{"compound": "reaction Rh(hfac)(CO)2* → Rh(CO)2* + hfac* on Rh(111) precovered with 0.6 hfac per nm²", "system": "1.57 nm² cell, hfac: hexafluoroacetylacetonate", "method": "rev-vdW-DF2", "remark": "the saddle is mainly another motion than the bond's breaking", "dTS(Rh-O), breaking bond [Å]": 2.37, "magnitude of the TS imaginary frequency with the slab atoms held fixed [1/cm]": 46, "transition-state net Bader charge of the adsorbate [e]": -1.21, "E_ZPE(TS) − E_ZPE(IS) [eV]": -0.05}